First-principles data

| Compound | Symmetry | Method | Electronic permittivity by r2SCAN |
|---|---|---|---|
| MoTe2OF5 | No. 2 | r2SCAN | 3.81 |